DFT results

HSE06 gives a complex of interstitial hydrogen and interstitial oxygen in c-In2O3 (charge 0, spin 1/2, about C1 symmetry, nucleus: In with 6 O at 2.13 to 2.26 Å, 2.5 Å from the atom with the most spin) (remark: this charge is never the stable one) an e²Qq/h of ¹¹⁵In of 162 MHz, a quadrupole asymmetry parameter of 0.62, a spin density integrated over the atom's Voronoi cell of -0.004 electrons, an integrated s spin density inside the atomic PAW sphere of -0.004 electrons, a l = 1 component of the spin population in the atom's PAW sphere of -0.004 electrons and a d-orbital spin population in the atom's PAW sphere of 0.002 electrons.
r²SCAN on HSE06 geometries predicts that a complex of tungsten at the indium position and a vacancy on the indium sublattice in Ga1 In1 O4 Zn1 in P2/m, no. 10 (Ga and Zn ordered in rows, charge +2, spin 1, on the In site with 6 O at a mean 2.19 Å and the In site with 6 O at a mean 2.19 Å, about C2 symmetry, nucleus: In with 6 O at 2.11 to 2.22 Å, 2.22 Å from the atom with the most spin, mean of 2 alike) has an e²Qq/h of ¹¹⁵In of 145 MHz and a spin density integrated over the atom's Voronoi cell of -0.006 electrons.
DD-PBE0 on HSE06 geometries predicts that a complex of indium at the hafnium position and a vacancy on the oxygen sublattice in monoclinic HfO2 in P21/c, no. 14 (charge -2, spin 1/2, on the O site with 3 Hf at a mean 2.08 Å, about C1 symmetry, nucleus: In with 3 O at 2.17 to 2.36 Å, part of the defect, 3.06 Å from the atom with the most spin) (remark: the sign means little, as η is near 1) has an e²Qq/h of ¹¹⁵In of 228 MHz.